Cs2PdSeS in Imm2 was studied in r2SCAN+rVV10, where its number of 3p electrons per sulfur atom in filled states equals 4.9 and its occupied S 3p band centre relative to the VBM equals -2.34 eV. Within r2SCAN+rVV10, AmTl9Po6 in I4/m is found to have a number of 6d electrons per americium atom in filled states of 1.8, a normalized first moment of the occupied Am 6d projected density of states about E_F of -3.61 eV, a number of 5f electrons per americium atom in filled states of 6.6, a normalized first moment of the occupied Am 5f projected density of states about E_F of -0.58 eV, a number of 6s electrons per thallium atom in filled states of 1.8 and a normalized first moment of the occupied Tl 6s projected density of states about E_F of -5.15 eV. BaPd2Bi2 in I4/mmm was studied in r2SCAN+rVV10, where its number of 5p electrons per barium atom in filled states equals 6.0, its normalized first moment of the occupied Ba 5p projected density of states about E_F equals -13.82 eV, its number of 4d electrons per palladium atom in filled states equals 9.4, its normalized first moment of the occupied Pd 4d projected density of states about E_F equals -2.91 eV, its number of 6s electrons per bismuth atom in filled states equals 1.8 and its normalized first moment of the occupied Bi 6s projected density of states about E_F equals -11.28 eV. Within DFT-r2SCAN, V12GaGe3 in Pmmm is found to have a number of 3d electrons per vanadium atom in filled states of 4.0, a normalized first moment of the occupied V 3d projected density of states about E_F of -1.49 eV, a number of 4s electrons per gallium atom in filled states of 1.2, a normalized first moment of the occupied Ga 4s projected density of states about E_F of -7.36 eV, a number of 4p electrons per gallium atom in filled states of 2.8 and a normalized first moment of the occupied Ga 4p projected density of states about E_F of -2.80 eV. Within DFT-r2SCAN, FeIr4Zn2Ge in P4/mmm is found to have a number of 3d electrons per iron atom in filled states of 6.4, a normalized first moment of the occupied Fe 3d projected density of states about E_F of -4.06 eV, a number of 5d electrons per iridium atom in filled states of 8.3, a normalized first moment of the occupied Ir 5d projected density of states about E_F of -3.23 eV, a number of 3d electrons per zinc atom in filled states of 10 and a normalized first moment of the occupied Zn 3d projected density of states about E_F of -7.53 eV. Within r2SCAN+rVV10, Ba6PSe2Br3 in C2/m is found to have a number of 5p electrons per barium atom in filled states of 5.9, a normalized first moment of the occupied Ba 5p projected density of states about E_F of -14.80 eV, a number of 3p electrons per phosphorus atom in filled states of 5.0, a normalized first moment of the occupied P 3p projected density of states about E_F of -2.32 eV, a number of 4p electrons per selenium atom in filled states of 5.4 and a normalized first moment of the occupied Se 4p projected density of states about E_F of -3.88 eV. Na2Ba3Pd in Cmmm was studied in DFT-r2SCAN, where its number of 5p electrons per barium atom in filled states equals 6.0, its normalized first moment of the occupied Ba 5p projected density of states about E_F equals -14.50 eV, its number of 4d electrons per palladium atom in filled states equals 9.7 and its normalized first moment of the occupied Pd 4d projected density of states about E_F equals -2.96 eV. K3Sn(CO3)(PO4) in P2_1/m was studied in DFT-r2SCAN, where its number of 3p electrons per potassium atom in filled states equals 6.0, its occupied K 3p band centre relative to the VBM equals -12.80 eV, its number of 5s electrons per tin atom in filled states equals 1.6, its occupied Sn 5s band centre relative to the VBM equals -3.80 eV, its number of 5p electrons per tin atom in filled states equals 1.2 and its occupied Sn 5p band centre relative to the VBM equals -3.11 eV. TiNi2Pt in Cmcm was studied in DFT-r2SCAN, where its number of 3d electrons per titanium atom in filled states equals 2.9, its normalized first moment of the occupied Ti 3d projected density of states about E_F equals -2.84 eV, its number of 3d electrons per nickel atom in filled states equals 8.8, its normalized first moment of the occupied Ni 3d projected density of states about E_F equals -2.03 eV, its number of 5d electrons per platinum atom in filled states equals 9.0 and its normalized first moment of the occupied Pt 5d projected density of states about E_F equals -4.31 eV. Cr2ReO6 in P42/mnm was studied in r2SCAN+U, where its number of 3d electrons per chromium atom in filled states equals 4.0, its occupied Cr 3d band centre relative to the VBM equals -3.07 eV, its number of 5d electrons per rhenium atom in filled states equals 4.1, its occupied Re 5d band centre relative to the VBM equals -5.58 eV, its number of 2p electrons per oxygen atom in filled states equals 4.9 and its occupied O 2p band centre relative to the VBM equals -4.56 eV. ErRuGe in Pnma was studied in DFT-r2SCAN, where its number of 4p electrons per germanium atom in filled states equals 2.8 and its normalized first moment of the occupied Ge 4p projected density of states about E_F equals -3.21 eV. BaAuIn2Sn in Imm2 was studied in DFT-r2SCAN, where its number of 5p electrons per barium atom in filled states equals 6.0, its normalized first moment of the occupied Ba 5p projected density of states about E_F equals -13.95 eV, its number of 5d electrons per gold atom in filled states equals 9.6, its normalized first moment of the occupied Au 5d projected density of states about E_F equals -4.88 eV, its number of 5s electrons per indium atom in filled states equals 1.3 and its normalized first moment of the occupied In 5s projected density of states about E_F equals -5.34 eV. LiCuGa2S4 in I-4 was studied in DFT-r2SCAN, where its number of 3d electrons per copper atom in filled states equals 9.8, its occupied Cu 3d band centre relative to the VBM equals -1.17 eV, its number of 4s electrons per gallium atom in filled states equals 1.0, its occupied Ga 4s band centre relative to the VBM equals -8.17 eV, its number of 4p electrons per gallium atom in filled states equals 1.7 and its number of 3p electrons per sulfur atom in filled states equals 4.8. Ba2PtGe3 in Fmmm was studied in DFT-r2SCAN, where its number of 4p electrons per germanium atom in filled states equals 3.2 and its normalized first moment of the occupied Ge 4p projected density of states about E_F equals -2.60 eV. Within DFT-r2SCAN, RuRhPt in Pmmn is found to have a number of 4d electrons per ruthenium atom in filled states of 7.1, a normalized first moment of the occupied Ru 4d projected density of states about E_F of -3.18 eV, a number of 4d electrons per rhodium atom in filled states of 8.2, a normalized first moment of the occupied Rh 4d projected density of states about E_F of -3.00 eV, a number of 5d electrons per platinum atom in filled states of 8.8 and a normalized first moment of the occupied Pt 5d projected density of states about E_F of -4.14 eV. CH6Cl5Hg2N3 in C222_1 was studied in r2SCAN+rVV10, where its number of 5d electrons per mercury atom in filled states equals 9.9, its occupied Hg 5d band centre relative to the VBM equals -5.50 eV, its number of 2p electrons per carbon atom in filled states equals 1.8, its occupied C 2p band centre relative to the VBM equals -6.22 eV, its number of 2p electrons per nitrogen atom in filled states equals 4.2 and its occupied N 2p band centre relative to the VBM equals -5.02 eV.